Computed values

1H-MoSe2 monolayer, free-standing, with one top-side Se point vacancy and one Nb atom by r2SCAN+rVV10 (remark: this method missed its lab check; the highest hop lies on one face, not in the crossing) -> transition-state energy for penetration relative to the free atom -1.88 eV, energy change on moving one Nb atom from the bulk to the transition state for crossing the sheet 4.88 eV, energy difference between the penetration transition state and an adatom on the pristine sheet, positive if the transition state is higher 0.31 eV